First-principles data

| formula | case | functional | remark | solution energy at the most stable site (per atom, from diamond) [eV] |
|---|---|---|---|---|
| added carbon atom in amorphous TaN | in one cell, at the most stable site, with nearby atoms Ta 2.07, Ta 2.08, Ta 2.10, Ta 2.16, Ta 2.22 Å away, without zero-point energy | r²SCAN | not checked against measurements; a learned potential made the glass | -0.20 |